DFT results

With DFT-r2SCAN, we obtain for the (11-20) surface plane of rubidium chromium selenide (RbCrSe$_2$) [R3m] (5.7 Å film) (remark: doubtful: the cell's symmetry or starting geometry may have kept it from a lower structure) a mean distance to the nearest neighbour of 2.649 Å, a distance between the film's outermost nuclei of 5.241 Å and a shortest distance between two atoms of 2.363 Å.
With DFT-r2SCAN, we obtain for the (10-10) surface plane of Ca-Pt-Al compound CaPtAl [P-62m] (5.9 Å film) a mean distance to the nearest neighbour of 2.690 Å, a distance between the film's outermost nuclei of 5.030 Å and a shortest distance between two atoms of 2.537 Å.
With DFT-r2SCAN, we obtain for the (10-10) surface of WTi2O6 [P-31m] (4.3 Å film) a mean distance to the nearest neighbour of 1.911 Å, a distance between the film's outermost nuclei of 2.735 Å and a shortest distance between two atoms of 1.885 Å.
Calculations on the (11-20) surface plane of InTeS$_2$ [R-3m] (5.7 Å film) with DFT-r2SCAN yield a mean distance to the nearest neighbour of 2.549 Å, a distance between the film's outermost nuclei of 3.875 Å and a shortest distance between two atoms of 2.492 Å.
With DFT-r2SCAN, we obtain for the (11-20) surface plane of Mg-Au-Ag-Al compound Mg$_2$Au$_4$AgAl [R-3m] (6.8 Å film) a mean distance to the nearest neighbour of 2.676 Å, a distance between the film's outermost nuclei of 4.798 Å and a shortest distance between two atoms of 2.580 Å.
With DFT-HSE06, we obtain for the (100) surface plane of rubidium sodium sulfide (RbNaS) [P4/nmm] (4.7 Å film) a mean distance to the nearest neighbour of 2.821 Å, a distance between the film's outermost nuclei of 3.119 Å and a shortest distance between two atoms of 2.685 Å.
Calculations on a 2D form of GeTe [P2$_1$2$_1$2$_1$] (2 layers) with rev-vdW-DF2 yield a mean distance to the nearest neighbour of 2.653 Å, a height between the outermost atoms of 9.461 Å and a mean spacing of the layers of 5.893 Å.
Calculations on a slab cut parallel to the (010) plane of Y-Pt-Ga compound Y$_2$PtGa$_2$ (about 8 Å thick (on the ordered crystal's own axes), with Ge for the outermost Ga) with DFT-PBEsol yield a mean distance to the nearest neighbour of 2.679 Å, a height between the outermost atoms of 6.827 Å and a distance from a replaced site to the nearest atom of the rest of the film of 2.583 Å.
Calculations on a slab cut parallel to the (010) plane of strontium zinc oxide (Sr$_2$Zn$_3$O$_5$) (about 8 Å thick (on the ordered crystal's own axes), with Hg for the outermost Zn) with DFT-PBEsol yield a mean distance to the nearest neighbour of 2.097 Å, a height between the outermost atoms of 7.225 Å and a distance from a replaced site to the nearest atom of the rest of the film of 2.121 Å.
Calculations on the (100) surface plane of Sr$_2$Mn$_3$As$_2$O$_2$ [I4/mmm] (7.8 Å film) with DFT-PBEsol yield a mean distance to the nearest neighbour of 2.243 Å, a distance between the film's outermost nuclei of 6.541 Å and a shortest distance between two atoms of 1.932 Å.
With DFT-r2SCAN, we obtain for the (10-10) surface of BaCaF2 [R-3m] (3.8 Å film) a mean distance to the nearest neighbour of 2.249 Å, a distance between the film's outermost nuclei of 4.443 Å and a shortest distance between two atoms of 2.129 Å.
Calculations on the (100) surface plane of titanium tantalum niobium nitride (Ti$_2$TaNbN$_4$) [I4/mmm] (10.8 Å film) with DFT-r2SCAN yield a mean distance to the nearest neighbour of 2.102 Å, a distance between the film's outermost nuclei of 9.005 Å and a shortest distance between two atoms of 2.025 Å.
With DFT-PBEsol, we obtain for the (001) surface of NaSO2 [P2/c] (11.5 Å film) a mean distance to the nearest neighbour of 1.719 Å, a distance between the film's outermost nuclei of 10.16 Å and a shortest distance between two atoms of 1.517 Å.
Calculations on the (110) surface plane of V-Mo-Mn compound V$_2$MoMn [Fm-3m] (4.2 Å film) with DFT-PBEsol yield a mean distance to the nearest neighbour of 2.329 Å, a distance between the film's outermost nuclei of 2.225 Å and a shortest distance between two atoms of 2.279 Å.
With DFT-r2SCAN, we obtain for the (110) surface plane of zircon-type ScAsO$_4$ [I4$_1$/amd] (7.1 Å film) a mean distance to the nearest neighbour of 1.771 Å, a distance between the film's outermost nuclei of 6.683 Å and a shortest distance between two atoms of 1.688 Å.
Calculations on the (11-20) surface plane of hafnium tantalum molybdenum carbide (HfTa$_2$MoC$_3$) [R3m] (4.7 Å film) with DFT-r2SCAN yield a mean distance to the nearest neighbour of 2.061 Å, a distance between the film's outermost nuclei of 3.185 Å and a shortest distance between two atoms of 1.971 Å.
With DFT-r2SCAN, we obtain for the (11-20) surface plane of Nb-Au compound NbAu$_2$ [P6/mmm] (4.6 Å film) a mean distance to the nearest neighbour of 2.743 Å, a distance between the film's outermost nuclei of 2.904 Å and a shortest distance between two atoms of 2.743 Å.
Calculations on the (11-20) surface plane of Rh-Co-Ni compound RhCo$_2$Ni [P3m1] (7.7 Å film) with DFT-PBEsol yield a mean distance to the nearest neighbour of 2.398 Å, a distance between the film's outermost nuclei of 6.523 Å and a shortest distance between two atoms of 2.345 Å.
With DFT-HSE06, we obtain for the (101) surface plane of Hg$_2$SiTe$_4$ [I-42m] (16.7 Å film) a mean distance to the nearest neighbour of 2.592 Å, a distance between the film's outermost nuclei of 15.57 Å and a shortest distance between two atoms of 2.469 Å.
Calculations on the (010) surface plane of yttrium nickel germanide (Y$_2$NiGe) [P2$_1$/m] (4.1 Å film) with DFT-r2SCAN yield a mean distance to the nearest neighbour of 2.524 Å, a distance between the film's outermost nuclei of 2.077 Å and a shortest distance between two atoms of 2.495 Å.
With DFT-r2SCAN, we obtain for the (0001) surface of Au6CuSn12 [R-3] (7.6 Å film) a mean distance to the nearest neighbour of 2.701 Å, a distance between the film's outermost nuclei of 6.134 Å and a shortest distance between two atoms of 2.598 Å.
With DFT-r2SCAN, we obtain for the (0001) surface plane of Ir-Pt compound Ir$_2$Pt [P-3m1] (6.7 Å film) a mean distance to the nearest neighbour of 2.702 Å, a distance between the film's outermost nuclei of 4.378 Å and a shortest distance between two atoms of 2.702 Å.
Calculations on a (110) film of TiPd2Sn (about 9 Å thick, with Ni for the outermost Pd) with DFT-PBEsol yield a mean distance to the nearest neighbour of 2.559 Å, a height between the outermost atoms of 7.103 Å and a distance from a replaced site to the nearest atom of the rest of the film of 2.470 Å.
With DFT-r2SCAN, we obtain for the (100) surface plane of MgPd$_7$Sb$_2$As$_2$ [C2/m] (8.1 Å film) a mean distance to the nearest neighbour of 2.526 Å, a distance between the film's outermost nuclei of 7.639 Å and a shortest distance between two atoms of 2.388 Å.
Calculations on the (100) surface plane of copper indium selenide (Cu$_3$InSe$_4$) [I-42m] (5.6 Å film) with DFT-r2SCAN yield a mean distance to the nearest neighbour of 2.331 Å, a distance between the film's outermost nuclei of 5.274 Å and a shortest distance between two atoms of 2.248 Å.
With DFT-r2SCAN, we obtain for the (110) surface plane of Hf-Pd-Cu compound HfPdCu [I4mm] (9.5 Å film) a mean distance to the nearest neighbour of 2.672 Å, a distance between the film's outermost nuclei of 7.181 Å and a shortest distance between two atoms of 2.627 Å.
With DFT-r2SCAN, we obtain for the (110) surface of HfMoSi4 [P4/mmm] (6.8 Å film) a mean distance to the nearest neighbour of 2.586 Å, a distance between the film's outermost nuclei of 4.639 Å and a shortest distance between two atoms of 2.505 Å.
Calculations on the (001) surface of Pb3S2Se [Immm] (12.7 Å film) with DFT-HSE06 yield a mean distance to the nearest neighbour of 2.782 Å, a distance between the film's outermost nuclei of 11.02 Å and a shortest distance between two atoms of 2.753 Å.
With DFT-PBEsol, we obtain for a slab cut parallel to the (100) plane of Sc-Au-Zn compound Sc$_2$Au$_2$Zn$_3$ (about 9 Å thick (on the ordered crystal's own axes), with Pt for the outermost Au) a mean distance to the nearest neighbour of 2.549 Å, a height between the outermost atoms of 6.567 Å and a distance from a replaced site to the nearest atom of the rest of the film of 2.520 Å.
With DFT-HSE06, we obtain for the (010) surface of CaO2 [Pna21] (5.4 Å film) a mean distance to the nearest neighbour of 1.732 Å, a distance between the film's outermost nuclei of 4.093 Å and a shortest distance between two atoms of 1.452 Å.
With DFT-r2SCAN, we obtain for the (001) surface plane of LiInSi$_2$O$_6$ clinopyroxene (7.6 Å film) a mean distance to the nearest neighbour of 1.682 Å, a distance between the film's outermost nuclei of 7.143 Å and a shortest distance between two atoms of 1.548 Å.
With DFT-r2SCAN, we obtain for the (10-10) surface of Sc3Cu4Si2 [P-62m] (11.0 Å film) a mean distance to the nearest neighbour of 2.527 Å, a distance between the film's outermost nuclei of 9.895 Å and a shortest distance between two atoms of 2.447 Å.